Calculated properties

Task: estimate the HSEsol result for Au substituting for Cu in Ba2Sr2Cu (space group P4/mmm) (25% Au).
Answer: electronic density of states near the Fermi level (within about 0.4 eV) 0.879 states/eV per atom

Q: What does revTPSS give for the (110) surface plane of ordered Cs₀.₅Rb₀.₅Au (space group Amm2) (12.1 Å thin film)?
A: The ionization energy is 2.82 eV.

Q: What does MS-PBEl give for the (112̄0) surface plane of KIrS₂ (space group P3̄m1) (14.7 Å thin film)?
A: The ionization energy is 3.18 eV.

Task: estimate the r2SCAN meta-GGA result for the (001) surface plane of CoAg₂Cu₂ (space group I4/mmm) (9.0 Å thin film).
Answer: electronic density of states near the Fermi level (within about 0.2 eV) 0.370 states/eV per atom, spin polarization ratio near the Fermi energy -24.15 % and highest spin magnetic moment among all atomic sites 1.927 Bohr magnetons

Q: What does MS-B86bl give for ordered In₀.₈Al₀.₂P₀.₂Sb₀.₈ (space group I4̄m2)?
A: The volume per atom is 32.4 Å³ per atom.

Q: What does HSE06 hybrid DFT give for the (010) surface plane of RaMg₂S₃ (space group Immm) (7.8 Å thin film)?
A: The theoretical direct gap Eg,dir is 2.859 eV.

Task: estimate the HISS result for the (100) surface plane of ordered InP₀.₄As₀.₂Sb₀.₄ (space group Imm2) (8.7 Å thin film).
Answer: theoretical band gap 1.79 eV

Task: estimate the MS-B86bl result for Mn substituting for Ag in AgInSe2 (space group R-3m) (14.3% Mn) (remark: doubtful: the moment doesn't fit the electron count, so bands are partly filled on this k-mesh).
Answer: theoretical energy of the lowest unoccupied state relative to the highest occupied state 0.000 eV

Task: estimate the GGA-PBEsol result for In₂SbBi (space group I4̄2d).
Answer: ΔHf -0.02 eV per atom

Task: estimate the r2SCAN meta-GGA result for the (010) surface plane of Sr₂Au₃Ag (space group Cm) (7.1 Å thin film).
Answer: vacuum work function 3.44 eV

Q: What does MACE-MPA-0 (machine-learned potential) give for RbMnP (space group P4/nmm)?
A: The volume per atom is 27.6 Å³ per atom.

Q: What does HSE06 hybrid DFT give for Hf₃UN₄ (space group Pm3̄m)?
A: The ΔHf is -1.68 eV per atom.

Task: estimate the HSE06 hybrid DFT result for a Lu-on-Sr substitution (LuSr) in SrS₃ (space group Aea2) (Lu doping level: 12.5%).
Answer: theoretical maximum bandgap in the neighbourhood of the Fermi energy 1.538 eV and theoretical energy of the lowest unoccupied state relative to the highest occupied state 0.000 eV

Q: What does r2SCAN meta-GGA give for the (101) surface plane of Y₂Au₂Sn (space group P4₂/mnm) (10.7 Å thin film)?
A: The vacuum work function is 3.61 eV.

Task: estimate the HSE12 result for an Au-on-vanadium substitution (Au_V) in ZnV₂O₄ (space group I4₁/amd) (site fraction 1/8) (remark: not the ground state).
Answer: cell spin magnetic moment 12 Bohr magnetons and highest spin magnetic moment among all atomic sites 1.663 Bohr magnetons

Task: estimate the OFR2 result for a neutral Ti vacancy (site 2 of 3) in Ti2Se3 (space group P-31c) (40-atom cell, Ti-rich) (remark: doubtful: it includes the strain energy of another functional's geometry).
Answer: defect formation enthalpy ΔHf 1.80 eV

Q: What does PET-OMat-S (machine-learned potential) give for a Si-on-Al substitution (SiAl) in YSc₂AlO₆ (space group R3) (site fraction 1/4)?
A: The substitution energy E_sub is 1.72 eV.

Q: What does r2SCAN meta-GGA give for Ag₂CrBr₆ (space group R3̄)?
A: The theoretical band gap is 0.00 eV.

Task: estimate the vdW-DF2 result for Ti6CuTe2 (space group P-62m) (remark: doubtful: it includes the strain energy of another functional's geometry).
Answer: ΔHf -0.13 eV per atom

Q: What does revTPSS give for CsAg₂Br₃ (space group Cmcm)?
A: The theoretical maximum bandgap in the neighbourhood of the Fermi energy is 2.343 eV and the theoretical energy of the lowest unoccupied state relative to the highest occupied state is 2.343 eV.

Q: What does r2SCAN+D3(BJ)-ATM give for a Ga-on-Zn substitution (GaZn) (site 2 of 4) in Hg₃Zn₄Te₇ (space group P1) (site fraction 1/8) (remark: doubtful)?
A: The substitution energy E_sub is 1.05 eV.

Q: What does r2SCAN+D3(BJ)-ATM give for a neutral Br vacancy in AlBrI2 (space group Cm) (36-atom cell)?
A: The cell spin magnetic moment is 1 Bohr magnetons and the highest spin magnetic moment among all atomic sites is 0.325 Bohr magnetons.

Task: estimate the HSE06 hybrid DFT result for a neutral vacancy on the Pd sublattice (VPd) (next to 12 Pd) in Pd₄Ag (space group R3̄m) (35-atom supercell).
Answer: electronic density of states near the Fermi level (within about 0.4 eV) 0.923 states/eV per atom

Task: estimate the r2SCAN+D3(BJ) result for Ba substituting for Rb in Rb2PdCl4F2 (space group C2/m) (1 in 8) (remark: doubtful: the moment doesn't fit the electron count, so bands are partly filled on this k-mesh).
Answer: cell spin magnetic moment 0.556 Bohr magnetons and highest spin magnetic moment among all atomic sites 0.083 Bohr magnetons

Q: What does HSE06 hybrid DFT give for a neutral vacancy on the S sublattice (VS) (site 5 of 6) in ScIn₃S₆ (space group P2₁/m) (40-atom supercell)?
A: The theoretical maximum bandgap in the neighbourhood of the Fermi energy is 1.675 eV and the theoretical energy of the lowest unoccupied state relative to the highest occupied state is 0.000 eV.

Task: estimate the r2SCAN meta-GGA result for a neutral vacancy on the Cr sublattice (VCr) in BaZnCr₂O₈ (space group R3̄) (36-atom supercell, elemental reference states).
Answer: defect formation enthalpy ΔHf 14.54 eV

Task: estimate the r2SCAN meta-GGA result for Ba₂SrCu₃As₃ (space group R32).
Answer: ΔHf -0.90 eV per atom

Task: estimate the GGA-PBEsol result for Ca₅LaN₄ (space group C2/m).
Answer: volume per atom 20.0 Å³ per atom

Q: What does GGA-PBEsol give for a Cd-on-Ga substitution (CdGa) (site 2 of 3) in Zr₂RuGa₈ (space group P4/mmm) (site fraction 1/32)?
A: The substitution energy E_sub is 0.25 eV.

Task: estimate the HISS result for a two-dimensional (2D) nanosheet of CrGaSe₃ (space group P2₁/m) (layer number N = 1).
Answer: highest spin magnetic moment among all atomic sites 3.182 Bohr magnetons

Task: estimate the GGA-PBEsol result for the (010) surface plane of PbCdSnTe₃ (space group Imm2) (12.6 Å thin film).
Answer: vacuum work function 4.28 eV

Q: What does r2SCAN meta-GGA give for an As-on-S substitution (AsS) (site 3 of 3) in Y₃MnAlS₇ (space group P6₃) (site fraction 1/14) (remark: not the ground state)?
A: The cell spin magnetic moment is 9 Bohr magnetons and the highest spin magnetic moment among all atomic sites is 4.154 Bohr magnetons.